Computed values

With GGA-PBEsol, we obtain for Ni3Bi2Se2 (C2/m) (r2SCAN structure, axes c < b < a) a ρλ (constant λ, from direction-averaged σ) of 22.2 ×10⁻¹⁶ Ω m².

With r2SCAN + SOC, we obtain for Ni2ZnGe (Fm-3m) (remark: not checked against measurements) a ρλ at constant λ of 7.19 ×10⁻¹⁶ Ω m².

Calculations on Ga12PdY4 (Im-3m) (r2SCAN-optimized geometry) with r²SCAN yield a ρλ at constant λ of 25.9 ×10⁻¹⁶ Ω m².

Calculations on Li8Pb3 (R-3m) (r2SCAN structure) with GGA-PBEsol yield a ρ₀λ product along a (constant mean free path approximation) of 19.3 ×10⁻¹⁶ Ω m², a product of bulk resistivity and electron mean free path for current along c, with constant mean free path of 42.9 ×10⁻¹⁶ Ω m² and a ρλ (constant λ, from direction-averaged σ) of 23.7 ×10⁻¹⁶ Ω m².

With GGA-PBEsol, we obtain for ZrPd (Cmcm) (r2SCAN structure, axes a < c < b) (remark: the lattice has imaginary phonons at 295 K in one or more functionals) a ρ₀λ product along a (constant mean free path approximation) of 14.7 ×10⁻¹⁶ Ω m², a resistivity–mean free path product for transport along b, constant-λ approximation of 16.8 ×10⁻¹⁶ Ω m², a product of bulk resistivity and electron mean free path for current along c, with constant mean free path of 19.9 ×10⁻¹⁶ Ω m² and a ρλ (constant λ, from direction-averaged σ) of 16.9 ×10⁻¹⁶ Ω m².

Calculations on GaRhY (Pnma) (at the r2SCAN equilibrium geometry, lattice constants ordered b < a < c) with GGA-PBEsol yield a ρ₀λ product along a (constant mean free path approximation) of 15.0 ×10⁻¹⁶ Ω m², a resistivity–mean free path product for transport along b, constant-λ approximation of 9.57 ×10⁻¹⁶ Ω m², a product of bulk resistivity and electron mean free path for current along c, with constant mean free path of 46.8 ×10⁻¹⁶ Ω m² and a ρλ (constant λ, from direction-averaged σ) of 15.6 ×10⁻¹⁶ Ω m².

Calculations on InZrPt2 (Fm-3m) (r2SCAN-optimized geometry) with r2SCAN + SOC (remark: the lattice has imaginary phonons at 295 K in one or more functionals) yield a ρλ at constant λ of 10.3 ×10⁻¹⁶ Ω m².

With LAK, we obtain for CuAu-type IrNb (remark: not checked against measurements; the lattice has imaginary phonons at 295 K in one or more functionals) a ρ₀λ product along a (constant mean free path approximation) of 5.79 ×10⁻¹⁶ Ω m², a product of bulk resistivity and electron mean free path for current along c, with constant mean free path of 6.38 ×10⁻¹⁶ Ω m² and a direction-averaged ρ₀λ product (constant mean free path approximation) of 5.97 ×10⁻¹⁶ Ω m².

With GGA-PBEsol, we obtain for Ni12CaB6 (R-3m) (r2SCAN-optimized geometry) a ρ₀λ product along a (constant mean free path approximation) of 14.5 ×10⁻¹⁶ Ω m², a product of bulk resistivity and electron mean free path for current along c, with constant mean free path of 13.7 ×10⁻¹⁶ Ω m² and a ρλ (constant λ, from direction-averaged σ) of 14.2 ×10⁻¹⁶ Ω m².

With r2SCAN + SOC, we obtain for Ni2LuSi2 (I4/mmm) (remark: not checked against measurements) a ρ₀λ product along a (constant mean free path approximation) of 11.5 ×10⁻¹⁶ Ω m², a product of bulk resistivity and electron mean free path for current along c, with constant mean free path of 7.44 ×10⁻¹⁶ Ω m² and a direction-averaged ρ₀λ product (constant mean free path approximation) of 9.75 ×10⁻¹⁶ Ω m².

With LAK, we obtain for tetragonal yttrium dicarbide (I4/mmm) (r2SCAN-optimized geometry) a ρ₀λ product along a (constant mean free path approximation) of 12.7 ×10⁻¹⁶ Ω m², a product of bulk resistivity and electron mean free path for current along c, with constant mean free path of 8.10 ×10⁻¹⁶ Ω m² and a ρλ (constant λ, from direction-averaged σ) of 10.7 ×10⁻¹⁶ Ω m².

With HSE, we obtain for anti-CdI2-type tantalum hemicarbide (r2SCAN-optimized geometry) a ρ₀λ product along a (constant mean free path approximation) of 23.0 ×10⁻¹⁶ Ω m², a product of bulk resistivity and electron mean free path for current along c, with constant mean free path of 19.0 ×10⁻¹⁶ Ω m² and a ρλ (constant λ, from direction-averaged σ) of 21.5 ×10⁻¹⁶ Ω m².

With LAK, we obtain for Mg3Ir (P63cm) (r2SCAN structure) a ρ₀λ product along a (constant mean free path approximation) of 17.7 ×10⁻¹⁶ Ω m², a product of bulk resistivity and electron mean free path for current along c, with constant mean free path of 16.1 ×10⁻¹⁶ Ω m² and a ρλ (constant λ, from direction-averaged σ) of 17.1 ×10⁻¹⁶ Ω m².

With GGA-PBEsol, we obtain for In2PtCa (Cmcm) (r2SCAN-relaxed structure, a < c < b) a ρ₀λ product along a (constant mean free path approximation) of 15.1 ×10⁻¹⁶ Ω m², a resistivity–mean free path product for transport along b, constant-λ approximation of 21.0 ×10⁻¹⁶ Ω m², a product of bulk resistivity and electron mean free path for current along c, with constant mean free path of 12.3 ×10⁻¹⁶ Ω m² and a ρλ (constant λ, from direction-averaged σ) of 15.4 ×10⁻¹⁶ Ω m².

Calculations on PdBaSi3 (I4mm) (r2SCAN-optimized geometry) with GGA-PBEsol yield a ρ₀λ product along a (constant mean free path approximation) of 12.9 ×10⁻¹⁶ Ω m², a product of bulk resistivity and electron mean free path for current along c, with constant mean free path of 24.5 ×10⁻¹⁶ Ω m² and a ρλ (constant λ, from direction-averaged σ) of 15.4 ×10⁻¹⁶ Ω m².

With HSE, we obtain for Ru2BaP2 (I4/mmm) (r2SCAN-optimized geometry) a ρ₀λ product along a (constant mean free path approximation) of 25.1 ×10⁻¹⁶ Ω m², a product of bulk resistivity and electron mean free path for current along c, with constant mean free path of 32.8 ×10⁻¹⁶ Ω m² and a ρλ (constant λ, from direction-averaged σ) of 27.3 ×10⁻¹⁶ Ω m².

Calculations on Ni2YP2 (I4/mmm) (r2SCAN-optimized geometry) with LAK yield a ρ₀λ product along a (constant mean free path approximation) of 17.6 ×10⁻¹⁶ Ω m², a product of bulk resistivity and electron mean free path for current along c, with constant mean free path of 13.0 ×10⁻¹⁶ Ω m² and a ρλ (constant λ, from direction-averaged σ) of 15.7 ×10⁻¹⁶ Ω m².

Calculations on Heusler ScNi2Sn (Fm-3m) (r2SCAN structure) with HSE yield a ρλ at constant λ of 12.9 ×10⁻¹⁶ Ω m².

Calculations on Zn7Ru9Sb8 (Fm-3m) (r2SCAN-optimized geometry) with HSE yield a ρλ at constant λ of 43.0 ×10⁻¹⁶ Ω m².

Calculations on ZnIr5Mg2B2 (P4/mbm) (r2SCAN-optimized geometry) with GGA-PBEsol yield a ρ₀λ product along a (constant mean free path approximation) of 19.7 ×10⁻¹⁶ Ω m², a product of bulk resistivity and electron mean free path for current along c, with constant mean free path of 7.03 ×10⁻¹⁶ Ω m² and a ρλ (constant λ, from direction-averaged σ) of 12.3 ×10⁻¹⁶ Ω m².

With HSE, we obtain for L21 CuNi2Sb (r2SCAN-optimized geometry) (remark: the lattice has imaginary phonons at 295 K in one or more functionals) a ρλ at constant λ of 7.64 ×10⁻¹⁶ Ω m².

Calculations on InPd2Lu2 (P4/mbm) (r2SCAN-optimized geometry) with r²SCAN yield a ρ₀λ product along a (constant mean free path approximation) of 23.2 ×10⁻¹⁶ Ω m², a product of bulk resistivity and electron mean free path for current along c, with constant mean free path of 14.9 ×10⁻¹⁶ Ω m² and a ρλ (constant λ, from direction-averaged σ) of 19.5 ×10⁻¹⁶ Ω m².

With GGA-PBEsol, we obtain for PtSbSe (P2_13) (r2SCAN-optimized geometry) a ρλ at constant λ of 20.5 ×10⁻¹⁶ Ω m².

Calculations on high-temperature Ir2LaSi2 (r2SCAN-optimized geometry) with GGA-PBEsol yield a ρ₀λ product along a (constant mean free path approximation) of 11.3 ×10⁻¹⁶ Ω m², a product of bulk resistivity and electron mean free path for current along c, with constant mean free path of 36.7 ×10⁻¹⁶ Ω m² and a ρλ (constant λ, from direction-averaged σ) of 14.7 ×10⁻¹⁶ Ω m².

With r2SCAN + SOC, we obtain for AgCa (Cmcm) (r2SCAN-relaxed structure, a < c < b) a ρ₀λ product along a (constant mean free path approximation) of 17.8 ×10⁻¹⁶ Ω m², a resistivity–mean free path product for transport along b, constant-λ approximation of 15.6 ×10⁻¹⁶ Ω m², a product of bulk resistivity and electron mean free path for current along c, with constant mean free path of 10.2 ×10⁻¹⁶ Ω m² and a ρλ (constant λ, from direction-averaged σ) of 13.7 ×10⁻¹⁶ Ω m².

With LAK, we obtain for In11Ni6La5 (Cmmm) (DFT-r2SCAN optimised structure, c0 < a0 < b0) a ρ₀λ product along a (constant mean free path approximation) of 88.7 ×10⁻¹⁶ Ω m², a resistivity–mean free path product for transport along b, constant-λ approximation of 106 ×10⁻¹⁶ Ω m², a product of bulk resistivity and electron mean free path for current along c, with constant mean free path of 23.2 ×10⁻¹⁶ Ω m² and a ρλ (constant λ, from direction-averaged σ) of 46.9 ×10⁻¹⁶ Ω m².

With LAK, we obtain for InTi2C MAX phase (r2SCAN-optimized geometry) a ρ₀λ product along a (constant mean free path approximation) of 14.3 ×10⁻¹⁶ Ω m², a product of bulk resistivity and electron mean free path for current along c, with constant mean free path of 77.7 ×10⁻¹⁶ Ω m² and a ρλ (constant λ, from direction-averaged σ) of 19.6 ×10⁻¹⁶ Ω m².

With LAK, we obtain for Zr3As2 (Pnma) (r²SCAN geometry, b < c < a setting) a ρ₀λ product along a (constant mean free path approximation) of 31.8 ×10⁻¹⁶ Ω m², a resistivity–mean free path product for transport along b, constant-λ approximation of 38.6 ×10⁻¹⁶ Ω m², a product of bulk resistivity and electron mean free path for current along c, with constant mean free path of 26.5 ×10⁻¹⁶ Ω m² and a ρλ (constant λ, from direction-averaged σ) of 31.6 ×10⁻¹⁶ Ω m².

With GGA-PBEsol, we obtain for LiRhAl2 (Fm-3m) (remark: not checked against measurements) a ρλ at constant λ of 8.32 ×10⁻¹⁶ Ω m².

With r²SCAN, we obtain for Cd3Sc (P6_3/mmc) (r2SCAN-optimized geometry) a ρ₀λ product along a (constant mean free path approximation) of 15.0 ×10⁻¹⁶ Ω m², a product of bulk resistivity and electron mean free path for current along c, with constant mean free path of 13.1 ×10⁻¹⁶ Ω m² and a ρλ (constant λ, from direction-averaged σ) of 14.3 ×10⁻¹⁶ Ω m².

Calculations on filled beta-Mn-type Pd2Mo3N (r2SCAN-optimized geometry) with r2SCAN + SOC yield a ρλ at constant λ of 54.0 ×10⁻¹⁶ Ω m².

Calculations on CrB-type AlHf (r2SCAN-relaxed structure, a < c < b) with HSE yield a ρ₀λ product along a (constant mean free path approximation) of 7.13 ×10⁻¹⁶ Ω m², a resistivity–mean free path product for transport along b, constant-λ approximation of 22.5 ×10⁻¹⁶ Ω m², a product of bulk resistivity and electron mean free path for current along c, with constant mean free path of 20.2 ×10⁻¹⁶ Ω m² and a ρλ (constant λ, from direction-averaged σ) of 12.8 ×10⁻¹⁶ Ω m².